First-principles data

ordered Ga0.375Al0.625P in No. 160, Vac_Ga^× defect (site 1 of 3), pure-element reservoirs, 48-atom supercell / HSE06 (remark: doubtful: it includes the strain energy of another functional's geometry) / formation energy E_f: 5.7 eV
LaFeF6 in Fm-3m, (001) surface, 8.5 Å film / HSE12 / IP: 10.4 eV
KNa3Ag2SbBi in No. 6 / PBEsol (remark: doubtful) / static relative permittivity: 19
Ba3SrSeTe3 in Amm2 / r2SCAN / shear sound speed (polycrystalline): 2.012 km/s / Debye temperature Θ_D from the average sound velocity: 193.4 K
ZrTi4Ir in No. 12, (1 0 0) surface, film thickness 8.1 Å / HSE03 / work function φ: 3.5 eV
In8Te2Se3S3, N substituting for Se (site 3 of 3) in a sheet, 1 in 6 / PBEsol (remark: doubtful) / electron affinity (EA): 5.2 eV
La8Ir3Te4Se in No. 166 / r2SCAN / D(E) averaged from about 0.4 eV below to about 0.4 eV above E_F: 0.691 states/eV per atom
CaIrGa4 in No. 51, Hg_Ga defect (next to 2 Ca, 8 Ga and 2 Ir), 1-in-16 replacement / vdW-DF (remark: doubtful: it includes the strain energy of another functional's geometry) / ΔE_sub: 0.0 eV
Sr5N2Se2 in C2/m, (100) surface, 11.5 Å film / HSEsol / IP: 3.8 eV
B5P2As2Sb in Imm2, Hg substituting for B (next to 2 As and 2 Sb), 1 in 25 / r²SCAN+D3(BJ) / total magnetization of the cell: 0.950 μB / largest single-site spin moment (m_max): 0.072 μB
Mg3V2O8 in No. 64, As_Mg defect (site 1 of 2), 1-in-6 replacement / HSE06 (remark: doubtful: it includes the strain energy of another functional's geometry) / ΔE_sub: 6.0 eV
Na2NiO2 in Cmc21, Co substituting for Ni, 1 in 6 / r²SCANh (remark: doubtful: the run may have ended in a false, metastable or unconverged electronic or spin state) / theoretical largest E_g near the Fermi energy: 2.389 eV / theoretical energy of the lowest unoccupied state relative to the highest occupied state: 2.389 eV / total magnetization of the cell: 1 μB / largest single-site spin moment (m_max): 1.012 μB
CuFeCo4Se8 in I-4m2, neutral Se vacancy (next to 3 Co and 1 Cu), 28-atom cell, from the pure elements / PBEsol (remark: not the ground state) / formation energy E_f: 2.4 eV
Hf2TaMoSi2 in No. 31 / PET-OMAD-S (machine-learned potential) (remark: without LO-TO splitting) / highest Γ-point phonon frequency: 401 cm⁻¹
La3SnO in No. 166, N_O defect, 1-in-7 replacement / HSE03 / D(E) averaged from about 0.4 eV below to about 0.4 eV above E_F: 0.745 states/eV per atom
Hf3Zr3VBi2 in P31m, Ta substituting for Zr, 1 in 9 / LDA (remark: doubtful: the cells may differ in a second way, such as a distortion that only some of them made, so their differences needn't come from the stated change) / D(E) averaged from about 0.4 eV below to about 0.4 eV above E_F: 0.825 states/eV per atom
MgTiPtPd in No. 216, Pt_Pd^× defect, supercell of 32 atoms / TM / D(E) averaged from about 0.4 eV below to about 0.4 eV above E_F: 0.753 states/eV per atom
BeZn3HgTe5 in No. 1 / PBEsol / formation enthalpy: -0.3 eV per atom
Ba3FeTa2O9 in No. 164 / r2SCAN / largest single-site spin moment (m_max): 3.678 μB
D019 Fe3Ga, As_Ga defect, 1-in-6 replacement / rMS-RPBEl / D(E) averaged from about 0.4 eV below to about 0.4 eV above E_F: 0.624 states/eV per atom / spin polarisation in the vicinity of the Fermi level: -31.51 % / total magnetization of the cell: 42.39 μB / largest single-site spin moment (m_max): 2.419 μB
ilmenite-type NaMnCl3, (10-11) surface, film thickness 10.8 Å / HSE06 / magnetic moment: 1.0 μB/atom
SrMg5In2 in No. 71, Ge_In defect, 1-in-6 replacement / optB86b-vdW / D(E) averaged from about 0.4 eV below to about 0.4 eV above E_F: 0.380 states/eV per atom
Sc3Co2RhPt6 in No. 12 / HISS / D(E) averaged from about 0.4 eV below to about 0.4 eV above E_F: 0.251 states/eV per atom / spin polarisation in the vicinity of the Fermi level: -46.32 % / largest single-site spin moment (m_max): 2.523 μB
Ba2NH in No. 164 / HSE06 / theoretical band gap: 2.4 eV
Fe2Pd5Pt in No. 139 / LDA / formation enthalpy: -0.1 eV per atom
Cs3AuGe4 in No. 59, (1 0 0) surface, film thickness 7.1 Å / HISS / IP: 2.6 eV
Co3Ni in No. 59, (1 0 0) surface, film thickness 6.0 Å / HSE06 (remark: doubtful: the cells may be in different spin or electronic states, so their differences needn't come from the stated change) / magnetic moment: 1.7 μB/atom
CaYPd5Ge2 in P4/mmm, As substituting for Ge, 1 in 8 / HSE06 / ΔE_sub: -0.4 eV
In6AsSb5 in No. 99, Sn_In defect (next to 2 In and 8 Sb), 1-in-12 replacement / PBEsol (remark: doubtful) / D(E) averaged from about 0.4 eV below to about 0.4 eV above E_F: 0.445 states/eV per atom
PtAu3 in I4/mmm, (100) surface, 6.2 Å film / r2SCAN / average nearest-neighbor distance ⟨d_NN⟩: 2.803 Å / slab thickness d between the centres of the outermost atoms: 4.436 Å / minimum distance between any two atoms: 2.744 Å
HfZrS2Se2, sheet / HSE06 / IP: 6.5 eV
BeGePAs in No. 9, Ge_As^× defect, pure-element reservoirs, 40-atom supercell / HSE06 (remark: doubtful: it includes the strain energy of another functional's geometry) / formation energy E_f: 1.7 eV